Simulation summary

Q: What does r2SCAN meta-GGA give for an O atom (bonded to 2 In, 1 Ga and 1 Zn; 3.39 Å from the defect) at interstitial H (charge -1; as H on metal; nearest metals Zn at 1.6 Å, In at 1.8 Å, In at 3.2 Å, In at 3.4 Å and Ga at 3.5 Å) in amorphous In-Ga-Zn-O (In:Ga:Zn = 2:1:1) (remark: such values missed their lab check; a learned potential made the glass; usually not the lowest form at this charge; includes a lasting rearrangement of the glass)?
A: The electric quadrupole coupling constant C_Q of the O-17 nucleus is -2.64 MHz and the electric field gradient asymmetry parameter is 0.77.

Task: estimate the r2SCAN on HSE06 geometries result for N on O's site next to a vacancy of O in HfO2 [Pca21] (charge 0, spin 1/2, on the O site with 3 Hf at a mean 2.10 Å and the O site with 4 Hf at a mean 2.18 Å, about C1 symmetry, nucleus: O with 3 Hf at 2.06 to 2.15 Å, 2.1 Å from the atom with the most spin) (remark: the electron may be partly the host's own).
Answer: ¹⁷O quadrupolar coupling constant C_Q 1.07 MHz and spin density integrated over the atom's Voronoi cell 0.046 electrons

Q: What does transition-state theory on PBEsol with r2SCAN+rVV10's prefactor give for an individual Cu ad-atom on Cu(111) whose topmost layer has one in four atoms replaced by Ge (remark: not checked against measurements; the added element's arrangement is assumed; only a scale, as the barrier is under 3 kT)?
A: The surface-diffusion hop rate per path, lowest-barrier direction, 250 °C is 1.1e+11 s⁻¹ and the surface-diffusion hop rate per path, lowest-barrier direction, 400 °C is 1.9e+11 s⁻¹.

Task: estimate the HSE06 hybrid DFT result for Au(Si) in α-quartz SiO₂ (charge -2, spin 1/2, about C1 symmetry, nucleus: O with 2 Si at 1.61 to 1.62 Å, 3.49 Å from the atom with the most spin).
Answer: principal component of A(¹⁷O) with the smallest absolute value -2.79 MHz, ¹⁷O principal hyperfine coupling constant (middle by magnitude) -2.83 MHz, ¹⁷O A-tensor eigenvalue of largest magnitude -5.46 MHz and A_iso^core(¹⁷O) 0.50 MHz

Task: estimate the optB88-vdW//rev-vdW-DF2 result for the reaction CH3CNCH3* → CH3NCCH2* + H* on Sc/Si-terminated ScSi(010) (axes c < a < b) (remark: not checked against measurements; the program warned about an electronic state).
Answer: surface reaction energy ΔE, each adsorbate in its own cell -0.32 eV

Task: estimate the rev-vdW-DF2//r2SCAN+rVV10 result for the reaction Si3H8(g) + H* → SiH3* + Si2H6(g) (exchange with a surface group; the molecule's Si atom gives one of its own H atoms to the leaving group, and takes the surface's) at a surface Si atom on H-passivated Si(001)-(2×1) with −1.5% biaxial in-plane strain (in-plane supercell area 2.29 nm²) (remark: not checked against measurements).
Answer: ΔE_ads before reaction (negative if bound) -0.43 eV, net reaction energy including product desorption, from separated reactants to separated products -0.26 eV, E_rxn with the gaseous product still adsorbed, relative to the separated reactants -0.56 eV and energy needed to release the adsorbed product into the gas phase 0.31 eV

Q: What does optB88-vdW//rev-vdW-DF2 give for *CH₃C(CH)CHC(CH₂)CH₃ + *O → *CH₃C(CH)CHC(CH)CH₃ + *OH on Ru(101̄5) (remark: not checked against measurements)?
A: The surface reaction energy ΔE, each adsorbate in its own cell is -0.02 eV.

Q: What does HSE06 on r2SCAN+rVV10 geometries give for an unsupported 6-cation-layer Hf₀.₅Zr₀.₅O₂ (100) slab cleaved from the antipolar Pbca phase (indices based on a 10.0 × 5.2 × 5.1 Å unit cell, alternating Hf/Zr layers, 1 NH substituted for O per 27 Å² on each side) (remark: not checked against measurements)?
A: The surface energy σ (mean of both faces, relative to the crystal and free NH3 and H2O at 0 K) is 2.52 J m-2, the excess energy over the bulk monoclinic (P21/c) polymorph and free NH₃ and H₂O molecules at 0 K is 749.4 meV per cation, the relative energy of the parent bulk polymorph, referenced to bulk monoclinic P21/c is 55.4 meV per cation and the reaction energy relative to the bare film per O replaced by NH, with NH₃ consumed and H₂O released (negative if favorable) is 1.113 eV.

Q: What does r2SCAN+rVV10 give for the reaction GeCl4(g) → GeCl3* + Cl* (dissociative adsorption) at the two atoms of one dimer (bare Ge and bare Ge) on otherwise H-passivated Si(001)-2×1 surface (in-plane supercell area 2.36 nm²) (remark: not checked against measurements)?
A: The ΔE_ads before reaction (negative if bound) is -0.44 eV and the E_rxn (product vs. separated reactants) is -2.57 eV.

Q: What does r2SCAN+rVV10 give for vacancy-compensated Pb-doped Pca2₁ ZrO₂, Pb on 3.12% of cation sites and vacancies on 1.56% of O sites (zero stress, single Zr₃₁PbO₆₃ SQS, homogeneous polarization switching via Pbcm, O ions crossing the cation planes)?
A: The transition-state cell volume normalized per cation site is 33.23 Å³ and the calculated bandgap (at the transition state) is 3.39 eV.

Task: estimate the RPBE result for W substituting for Al at the Σ5 (210)[001] symmetric tilt grain boundary in L1_2-Al₃Sc (one solute per 1.12 nm² of boundary area) (remark: not checked against measurements).
Answer: segregation energy at the most stable site, relative to a substitutional site in bulk Al₃Sc (negative = favorable segregation) -0.74 eV

Q: What does r2SCAN on HSE06 geometries give for the (V(Al)–Hᵢ) defect complex in wurtzite AlN [P6₃mc, no. 186] (charge -1, spin 1/2, about Cs symmetry, nucleus: Al with 4 N at 1.87 to 1.93 Å, 1.87 Å from the atom with the most spin, mean of 2 alike) (remark: the isotropic part lacks core polarization)?
A: The ²⁷Al isotropic hyperfine coupling constant is -26.3 MHz and the b(²⁷Al) = (A_∥ − A_iso)/2 is 0.65 MHz.

Q: What does r2SCAN+rVV10 give for the etch step *ZrF5 + *O + HF(g) + HF(g) → *ZrF5-F + *O-H + HF(g) (HF splitting its H-F bond over ZrF5 and O, with a second HF as the proton's relay) on fluorinated monoclinic ZrO2(-111), with 18.0 F per nm² (A_cell = 1.33 nm²) (remark: not checked against measurements; a higher saddle may lie on the way; other bonds change too; the barrier may be largely the molecule's release from another site; the product isn't quite the equation's; the saddle covers only a later part of the step; the saddle covers only part of the step; the surface is metastable, as it has a lower form)?
A: The backward activation energy E_a,b (adsorbed products as reference) is 0.81 eV.

Task: estimate the ωB97M-V//ωB97X-D3(BJ) result for gaseous SbCl3(OH2) (name: aquatrichloroantimony).
Answer: cation relaxation energy (E_relaxed − E_neutral geometry) -0.62 eV and negative of the anion's reorganization energy from the neutral geometry (anion fragments into a loose complex) -1.70 eV

Task: estimate the r2SCAN+rVV10 result for the 8-formula-unit BaTiO₃ perovskite supercell with 1 Hf substituted for Ti (sp. gr. R3m, zero applied stress) (remark: not checked against measurements).
Answer: maximum atomic displacement of O relative to its ideal position 0.08 Å

Task: estimate the DD-PBE0 on HSE06 geometries result for the (Hᵢ–Hᵢ) defect complex in hafnon (HfSiO₄) (charge -1, spin 1/2, about C2 symmetry, nucleus: Si with 2 H at 1.58 Å and 4 O at 1.70 to 1.74 Å, 1.58 Å from the atom with the most spin) (remark: this charge is never the stable one; the isotropic part lacks core polarization).
Answer: isotropic ²⁹Si hyperfine parameter A_iso 31.6 MHz and ²⁹Si anisotropic hyperfine parameter b (with A∥ = a + 2b) -13.5 MHz

Task: estimate the LAK on r2SCAN geometries result for an O atom (bonded to 1 In and 2 Ga; 2.12 Å from the defect) at an O vacancy (charge +2; the missing O was bonded to 1 In, 2 Ga and 1 Zn; nearest metals Ga at 1.9 Å, Ga at 2.2 Å, Zn at 2.3 Å, In at 2.7 Å and Ga at 3.0 Å) in amorphous In-Ga-Zn-O (In:Ga:Zn = 2:3:1) (remark: such values missed their lab check; a learned potential made the glass).
Answer: electric quadrupole coupling constant C_Q of the O-17 nucleus 5.89 MHz

Q: What does rev-vdW-DF2 give for the surface reaction CCHCHCHCCH₂CH₂CO_ads → CCHCHCHCCHCH₂CO_ads + H_ads on single-crystal Rh(111) (remark: not checked against measurements)?
A: The surface reaction energy ΔE, each adsorbate in its own cell is -0.09 eV.

Task: estimate the r2SCAN+rVV10 result for the reaction Si-N + HF → Si-F + H-N of one molecule with one Si-N bond in SiBCN (amorphous, 8 at% H, model formula Si₂₈B₂₄N₅₄C₈H₁₀) (at one 1.83 Å bond picked for a low product, with the attacked Si bonded to 3 N and 1 C, and the leaving N to 1 B and 2 Si at angles of 97° and 127° to the bond, with the molecule beside it, before it reacts) (remark: the glass is a bond-switching model).
Answer: r(Si_attacked–N_leaving) 1.84 Å, distance between the attacked Si and the F of the molecule 2.95 Å, distance between the attacking molecule's fluorine and the transferring hydrogen 0.97 Å and distance between the leaving-group nitrogen and the transferring hydrogen 3.35 Å

Q: What does CCSD(T)//PBE0-D3(BJ) give for the gas-phase reaction MoO2Cl2 + H2 → MoO2HCl + HCl (remark: not checked against measurements)?
A: The ΔrH(298 K) is 115.7 kJ/mol.

Q: What does ωB97M-V//ωB97X-D3(BJ) give for the gas-phase dissociation CMe2 → CMe + CH3 (remark: not checked against measurements; a ground state's spin is unsure)?
A: The BDE at 0 K is 3.57 eV.

Task: estimate the r2SCAN + T-matrix and Boltzmann transport result for Al(Mg) in rock salt MgO (+1 charge state, 1 × 10²⁰ defects per cm³, at 300 K within the relaxation time approximation, excluding scattering by free carriers) (remark: this method missed its lab check on dopants that give free carriers; the defect's scattering is probably a little low).
Answer: phonon frequency at 50% thermal conductivity accumulation 6.3 THz and phonon mean free path at 50% cumulative thermal conductivity 40 nm

Q: What does r2SCAN-D4//ωB97X-D3(BJ) give for the gas-phase dissociative ionization e⁻ + TaMe4 → TaMe3 + CH3⁺ + 2 e⁻ (remark: not checked against measurements; a structure keeps a stray imaginary mode; a ground state's spin is unsure)?
A: The thermochemical threshold at 0 K is 13.06 eV.

Task: estimate the PBEsol on HSE06 geometries result for the (Hᵢ–Oᵢ) defect complex in β-Si₃N₄ [P6₃/m, no. 176] (q = 0, S = 1/2, approximately C1 symmetry) (remark: this charge is never the stable one).
Answer: total spin population on the H atoms 0.02 electrons, total spin population on the N atoms 0.46 electrons, total spin population on the O atoms 0.51 electrons and total spin population on the Si atoms 0.01 electrons